DFT results

At the DFT-r2SCAN level, CaCeAs₂ (R3̄m) shows a magnetic moment of 0.00 μB per atom.
At the r2SCAN+rVV10 level, K8SnBi4 (Fd-3m) shows a magnetic moment of 0.00 μB per atom.